First-principles data

Q: What does r²SCAN give for La3Zn2 [I4/mmm]?
A: The stiffness coefficient c11 is 65.9 GPa, the stiffness coefficient c12 is 27.8 GPa, the stiffness coefficient c13 is 27.8 GPa, the stiffness coefficient c33 is 50.2 GPa, the stiffness coefficient c44 is 32.4 GPa and the stiffness coefficient c66 is 28.4 GPa.

Task: estimate the r2SCAN+rVV10 result for Pb(AsF6)F [P-1].
Answer: stiffness coefficient c44 22.7 GPa, stiffness coefficient c55 17.9 GPa, stiffness coefficient c66 14.8 GPa, stiffness coefficient c14 0.0 GPa, stiffness coefficient c15 0.2 GPa and stiffness coefficient c16 -4.9 GPa

Q: What does r2SCAN+U give for CoMnCr2O6 [R3]?
A: The stiffness coefficient c11 is 371 GPa, the stiffness coefficient c12 is 156 GPa, the stiffness coefficient c13 is 148 GPa, the stiffness coefficient c33 is 330 GPa, the stiffness coefficient c44 is 117 GPa and the stiffness coefficient c14 is -2.7 GPa.

Q: What does r2SCAN+U give for Ni2Ge3O8 [C2/m]?
A: The stiffness coefficient c11 is 229 GPa, the stiffness coefficient c12 is 88.7 GPa, the stiffness coefficient c13 is 92.0 GPa, the stiffness coefficient c22 is 401 GPa, the stiffness coefficient c23 is 139 GPa and the stiffness coefficient c33 is 341 GPa.

Task: estimate the r2SCAN+rVV10 result for C14H14N12O6Zn [P-1].
Answer: stiffness coefficient c45 1.1 GPa, stiffness coefficient c46 0.3 GPa and stiffness coefficient c56 2.5 GPa

Q: What does r²SCAN give for Ca8RhAg2 [C2/m]?
A: The stiffness coefficient c11 is 27.3 GPa, the stiffness coefficient c12 is 22.2 GPa, the stiffness coefficient c13 is 18.5 GPa, the stiffness coefficient c22 is 36.2 GPa, the stiffness coefficient c23 is 18.2 GPa and the stiffness coefficient c33 is 28.2 GPa.

Task: estimate the r²SCAN result for TaCrIr2 [P4/mmm].
Answer: stiffness coefficient c11 391 GPa, stiffness coefficient c12 184 GPa, stiffness coefficient c13 212 GPa, stiffness coefficient c33 465 GPa, stiffness coefficient c44 167 GPa and stiffness coefficient c66 202 GPa

Q: What does r2SCAN+rVV10 give for AlPSe [C2/m]?
A: The stiffness coefficient c44 is 29.1 GPa, the stiffness coefficient c55 is 16.8 GPa, the stiffness coefficient c66 is 12.4 GPa, the stiffness coefficient c15 is -0.3 GPa, the stiffness coefficient c25 is -1.2 GPa and the stiffness coefficient c35 is -18.8 GPa.